We ran TASK on zircon-type ScAsO4 (I41/amd) and found that its hole mass (harmonic mean over directions) is 2.594 m_e.

When an atomically thin sheet of rhombohedral germanium diiodide (GeI₂) (R-3m, no. 166) (layer number N = 1) is calculated with LDA, the hole mass (harmonic mean over directions) is 0.818 m_e.

When monoclinic TlHClBr (Cm, no. 8) is calculated with optB88-vdW (remark: doubtful), the hole mass (harmonic mean over directions) is 2.850 m_e.

When monoclinic HfTeSCl₂ (Cm, no. 8) is calculated with rev-vdW-DF2 (remark: doubtful), the hole mass (harmonic mean over directions) is 0.583 m_e.